Si2AsN3 (#4) | r2SCAN meta-GGA | avg. NN distance (N): 1.550 Å | avg. NN distance (As): 1.933 Å
AcZn2PAsN3 (#8) | r2SCAN meta-GGA | avg. NN distance (N): 1.625 Å | avg. NN distance (As): 2.434 Å
InGaAlBAsN3 (#1) | GGA-PBEsol | avg. NN distance (N): 1.613 Å
HgCN2 (P21/c) | r2SCAN+rVV10 | avg. NN distance (N): 1.234 Å